We ran r²SCAN on a Ge dangling bond (backed by three Ge) near the interface of GeO2 on Ge(110) (0.8 Å into the Ge from interface 2, total charge 0, reaction: Ge• + H2 → Ge-H + H) (remark: one path at one site in one model; not checked against measurements) and found that its reaction energy ΔEr with non-interacting reactants and non-interacting products is 1.62 eV.